Calculated properties

SiO₂(101) (α-cristobalite, 4.9 single silanols/nm²), band of the rock of CH3 bonded to Si (mixed with the motion of the slab's own bonds; the 3rd highest in wavenumber of 3 such; one mode per cell) at the reacting site after the step O-H* + SiMe3(NMe2) → O-SiMe3* + HNMe2, simulation cell of 1.6 nm²
functional: r2SCAN+rVV10
remark: the product may have lower forms; less sure, as it couples to atoms that were held
contrib. of named motion to band: 50 %